Q: What does r²SCAN with HSE06 band edges give for calcium on the molybdenum site in scheelite-type CaMoO4 in I41/a?
A: The (3+/4+) CTL above the VBM is 0.31 eV, the (3+/4+) CTL below the CBM is 4.58 eV, the (2+/3+) CTL above the VBM is 1.35 eV, the (2+/3+) CTL below the CBM is 3.53 eV, the (+/2+) CTL above the VBM is 1.62 eV and the (+/2+) CTL below the CBM is 3.26 eV.

Task: estimate the r²SCAN+U result for the (100) surface of tetragonal spinel Mn2TiO4 (a half-occupied layer of O termination above 2 Mn, from the bulk band edges).
Answer: electron affinity χ 2.42 eV

Q: What does r²SCAN give for the (10-10) surface of Ni3Sn-type La3Al (2 La termination above Al)?
A: The vacuum work function is 2.80 eV.

Task: estimate the r²SCAN with HSE06 band edges result for manganese on the cadmium site in ordered Hg0.5Cd0.5O in C2/m (remark: further charges may be stable; The perfect crystal gains by a distortion that a defect or a carrier set off in another calculation, so it is probably unstable at 0 K, and these numbers are for the undistorted form).
Answer: number of unpaired electrons in the +2 charge state 3

Q: What does r²SCAN give for a neutral Li vacancy in LiMnSc4S8 in Cm (Li-rich)?
A: The formation enthalpy is 3.21 eV.

Task: estimate the r²SCAN result for the (100) surface of Mo in Im-3m (a half-occupied layer of Mo termination above Mo).
Answer: mean in-plane tensile surface stress 4.4 N/m

Task: estimate the HSE06 result for the vacancy-hydrogen pair (V_{Si}–H_{i}) in sinoite (Si2N2O) (remark: the host may rearrange around v_Si–H_i(0); v_Si–H_i(0) may not be converged; v_Si can rearrange into a lower defect).
Answer: pair binding energy (> 0 is attractive) for neutral pair from neutral constituents 4.61 eV

Q: What does HSE06 give for the zinc-vacancy pair (Zn_{In}–V_{In}) in zinc-blende InP in F-43m (remark: Zn_In–v_In(0) can rearrange into a lower defect; the host may rearrange around Zn_In–v_In(0); Zn_In–v_In can rearrange into a lower defect; v_In(0) can rearrange into a lower defect; the host may rearrange around v_In(0); v_In can rearrange into a lower defect)?
A: The pair binding energy (> 0 is attractive) for Fermi level at the valence band maximum is 2.03 eV and the pair binding energy (> 0 is attractive) for neutral pair from neutral constituents is 2.03 eV.

Task: estimate the r²SCAN+rVV10 result for the (110) surface of AsSe2 in C2/m (ending in As over Se, from the bulk band edges).
Answer: valence band maximum below the vacuum level 5.23 eV

Q: What does r²SCAN+U+rVV10 give for CdMn2Br6 in P-31m?
A: The distance to the convex hull is 2 meV/atom and the calculated density is 4.70 g cm⁻³.

Q: What does r²SCAN give for VWO4 in Cmmm?
A: The V magnetic moment is 1.50 Bohr magnetons and the W magnetic moment is 0.14 Bohr magnetons.

Q: What does r²SCAN give for Y3ScO6 in Ia-3?
A: The formation energy from the elements is -3.84 eV/atom.